First-principles data

hcp rhenium(101̄1), 10.5 Å thick film by DFT-PBEsol -> ⟨d_NN⟩ 2.649 Å, film thickness (nucleus to nucleus) 8.599 Å, min. internuclear distance 2.585 Å